Computed values

PET-OMat-S (machine-learned potential) run on Li2CN2 (space group I4/mmm, No. 139), biaxially strained by +1% in the (001) plane finished: energy relative to the unstrained cell = 0.500 meV/atom, mean in-plane stress, positive in tension = 0.657 GPa
DFT (PBEsol) run on BaGe7P12 (space group R-3, No. 148), biaxially strained by -2% in the (0001) plane finished: energy relative to the unstrained cell = 6.845 meV/atom, mean in-plane stress, positive in tension = -2.625 GPa
PET-OMat-S (machine-learned potential) run on anti-rutile Ti2N, uniaxial strain ∥ [001]: -1.5% finished: energy relative to the unstrained cell = 3.270 meV/atom, uniaxial stress, positive in tension = -4.582 GPa
DFT (PBEsol) run on Sr2PtNiO6 (strontium platinum nickel oxide) (space group R-3, No. 148), -1.5% biaxial strain in (11-20), no Poisson relaxation finished: energy relative to the unstrained cell = 6.341 meV/atom, mean in-plane stress, positive in tension = -5.736 GPa, density of states within about 0.2 eV of the Fermi level = 0.564 states/eV per atom
DFT (PBEsol) run on ordered Hg0.4Mg0.6S0.2Se0.8 (space group R3m, No. 160), uniaxial strain ∥ [0001]: +0.8% finished: energy relative to the unstrained cell = 0.294 meV/atom, uniaxial stress, positive in tension = 0.463 GPa
PET-OMat-S (machine-learned potential) run on intermetallic RuCo3Ni3 (space group R3m, No. 160), +2.25% biaxial strain in (0001), no Poisson relaxation finished: energy relative to the unstrained cell = 16.67 meV/atom, mean in-plane stress, positive in tension = 9.961 GPa
AM05 run on Li2SiO3 (space group Cmc21, No. 36), uniaxial strain ∥ [010]: +2.4% finished: energy relative to the unstrained cell = 1.939 meV/atom, uniaxial stress, positive in tension = 2.305 GPa
PET-OMat-S (machine-learned potential) run on YbLa2O4I (space group P4/mmm), +3% biaxial strain in the (001) plane, other dimensions held finished: energy relative to the unstrained cell = 20.96 meV/atom, mean in-plane stress, positive in tension = 5.367 GPa
MACE-MPA-0 (machine-learned potential) run on Sr6In2O (space group Fm-3m), +1% uniaxial strain along [111], other dimensions held finished: energy relative to the unstrained cell = 0.552 meV/atom, uniaxial stress, positive in tension = 0.516 GPa
PET-OMAD-S (machine-learned potential) run on BaMg2Si2O7 (space group C2/c), -1% uniaxial strain along [100] finished: energy relative to the unstrained cell = 0.312 meV/atom, uniaxial stress, positive in tension = -0.755 GPa
PET-OMat-S+D3(BJ) (machine-learned potential) run on BeHgZn2Se4 (beryllium mercury zinc selenide) (space group R3m, No. 160), uniaxial strain ∥ [0001]: +2% finished: energy relative to the unstrained cell = 2.866 meV/atom, uniaxial stress, positive in tension = 2.028 GPa
MACE-MPA-0 (machine-learned potential) run on Ba2PtCuSb2 (barium platinum copper antimonide) (space group P-6m2, No. 187), biaxially strained by +3% in the (0001) plane finished: energy relative to the unstrained cell = 20.35 meV/atom, mean in-plane stress, positive in tension = 3.407 GPa
DFT (PBEsol) run on SrPbMo2O8 (strontium lead molybdenum oxide) (space group I-4, No. 82), uniaxial strain ∥ [001]: +0.8% finished: energy relative to the unstrained cell = 0.136 meV/atom, uniaxial stress, positive in tension = 0.574 GPa
DFT (r2SCAN) run on ordered BaIn2.5Al1.5 (space group P-4m2, No. 115), +1.5% biaxial strain in (001), no Poisson relaxation finished: energy relative to the unstrained cell = 3.367 meV/atom, mean in-plane stress, positive in tension = 1.397 GPa
SCAN+rVV10 run on Al6N2P3As (space group P3m1, No. 156), biaxially strained by -1% in the (0001) plane finished: energy relative to the unstrained cell = 2.480 meV/atom, mean in-plane stress, positive in tension = -2.226 GPa
PET-OMat-S (machine-learned potential) run on intermetallic FePt5 (space group C2/m, No. 12), biaxially strained by -1% in the (100) plane finished: energy relative to the unstrained cell = 2.151 meV/atom, mean in-plane stress, positive in tension = -2.340 GPa
SevenNet-0 (machine-learned potential) run on scheelite-type MoCaO4 (space group I41/a, No. 88), biaxially strained by +2% in the (001) plane finished: energy relative to the unstrained cell = 4.128 meV/atom, mean in-plane stress, positive in tension = 2.328 GPa
DFT (r2SCAN) run on ordered Cd0.8Hg0.2S0.8Te0.2 (space group Cm, No. 8), biaxially strained by -0.8% in the (001) plane finished: energy relative to the unstrained cell = 0.748 meV/atom, mean in-plane stress, positive in tension = -0.470 GPa
DFT (r2SCAN) run on ordered La2Ni3AuSi0.5Ge3.5 (space group I-42m, No. 121), biaxially strained by +2% in the (001) plane (remark: doubtful) finished: energy relative to the unstrained cell = 7.022 meV/atom
r²SCAN+D3(BJ) run on C18H16N2O4 (space group P-1, No. 2), -3% biaxial strain in (100), no Poisson relaxation finished: energy relative to the unstrained cell = 2.281 meV/atom, mean in-plane stress, positive in tension = -1.492 GPa
GFN1-xTB (tight binding) run on ordered Hf0.5Ti1.5CN (space group Pmmm, No. 47), biaxially strained by +1% in the (001) plane finished: energy relative to the unstrained cell = 2.897 meV/atom, mean in-plane stress, positive in tension = 3.926 GPa
hybrid DFT (HSE06) run on Mo2Cr3C2 (space group C2/m), -1.2% uniaxial strain along [100] finished: energy relative to the unstrained cell = 1.440 meV/atom, uniaxial stress, positive in tension = -3.054 GPa
PBEsol+D3(BJ) run on InGeP (space group P3m1, No. 156), +1.5% biaxial strain in (0001), no Poisson relaxation finished: energy relative to the unstrained cell = 5.278 meV/atom, mean in-plane stress, positive in tension = 2.329 GPa
DFT (r2SCAN) run on 2H-AlCuO2, biaxially strained by +0.5% in the (10-10) plane finished: energy relative to the unstrained cell = 0.677 meV/atom, mean in-plane stress, positive in tension = 2.496 GPa
PET-OMat-S (machine-learned potential) run on cubic BaSi2, biaxially strained by +2.4% in the (001) plane finished: energy relative to the unstrained cell = 6.579 meV/atom, mean in-plane stress, positive in tension = 1.662 GPa
PET-OMat-S (machine-learned potential) run on Ru4FeAl3 (space group P4/mmm), -2.25% uniaxial strain along [001] finished: energy relative to the unstrained cell = 4.207 meV/atom, uniaxial stress, positive in tension = -4.611 GPa
SevenNet-l3i5+D3(BJ) (machine-learned potential) run on Li2TeCl6 (space group P-31m), +4.5% uniaxial strain along [1-100], other dimensions held finished: energy relative to the unstrained cell = 6.022 meV/atom, uniaxial stress, positive in tension = 1.731 GPa
DFT (PBEsol) run on intermetallic ZrCo5 (space group F-43m, No. 216), uniaxial strain ∥ [111]: -3.6% finished: energy relative to the unstrained cell = 12.70 meV/atom, uniaxial stress, positive in tension = -9.434 GPa
DFT (PBEsol) run on N-Nb2O5 (space group C2/m), -1.2% biaxial strain in the (001) plane finished: energy relative to the unstrained cell = 5.087 meV/atom, mean in-plane stress, positive in tension = -4.814 GPa
MACE-MPA-0 (machine-learned potential) run on GdOH (space group R-3m, No. 166), biaxially strained by +3% in the (0001) plane finished: energy relative to the unstrained cell = 15.21 meV/atom, mean in-plane stress, positive in tension = 5.917 GPa
DFT (PBEsol) run on KRuO3 (space group R-3), +3% biaxial strain in the (0001) plane finished: energy relative to the unstrained cell = 21.71 meV/atom, mean in-plane stress, positive in tension = 8.362 GPa
DFT (r2SCAN) run on GaIn5P3Sb3 (space group P3m1, No. 156), uniaxial strain ∥ [0001]: +2.4% finished: energy relative to the unstrained cell = 4.983 meV/atom, uniaxial stress, positive in tension = 2.292 GPa